Y8IrZn2 (C2/m), (100) surface, 8.4 Å film by PET-OMat-S (machine-learned potential) -> surface energy 0.99 J m-2
CoNi$_3$Cu$_3$ (R3m, rhombohedral) by SevenNet-0 (machine-learned potential) -> bulk modulus B$_0$ 181 GPa
TaNb$_3$Mn$_2$Ru$_6$ (I4mm, tetragonal) by DFT-PBEsol -> E$_{form}$ -0.17 eV/atom
Ca$_6$GaAl (I4/mmm, tetragonal), (100) surface plane, film 10.5 angstroms in thickness by DFT-r2SCAN -> work function 2.85 eV
In3Ga5P8 (Amm2), Si substituting for P (site 1 of 5), 1 in 16 by MACE-MPA-0+D3(BJ) (machine-learned potential) -> ΔE$_{sub}$ 1.16 eV
Fe$_8$Pt (I4/mmm, tetragonal) by DFT-PBEsol -> electronic density of states near the Fermi level (within about 0.4 eV) 0.896 states/eV per atom, spin polarisation near the Fermi level 5.35 %, highest spin moment of any atom 2.504 μ_B
La$_6$SbBi$_5$ (C2/m, monoclinic), (010) surface plane, film 20.8 angstroms in thickness by HSE12s (remark: doubtful: it includes the strain energy of another functional's geometry) -> surface energy 0.93 J m-2
PbGeSi$_{16}$C$_2$ (Cm, monoclinic) by DFT-r2SCAN (remark: doubtful: it includes the strain energy of another functional's geometry) -> E$_{form}$ 0.29 eV/atom